Q: What does DFT-HSE06 give for a neutral F vacancy (4-fold site) in Fr₃LuF₆ in I4/m, tetragonal (supercell of 30 atoms)?
A: The computed widest DOS gap near the Fermi level E_F is 5.714 eV, the computed E_gap (HOMO-LUMO) is 0.652 eV, the net magnetic moment of the simulation cell (spin only) is 1 Bohr magnetons and the maximum site-projected spin moment is 0.036 Bohr magnetons.

Task: estimate the DFT-PBEsol result for a neutral Co antisite on the Sm site in SmCoSi₃ in Fmm2, orthorhombic (supercell of 30 atoms).
Answer: D(E) averaged from about 0.4 eV below to about 0.4 eV above E_F 1.408 states/eV per atom, spin polarization near E_F 13.44 %, net magnetic moment of the simulation cell (spin only) 5.731 Bohr magnetons and maximum site-projected spin moment 5.435 Bohr magnetons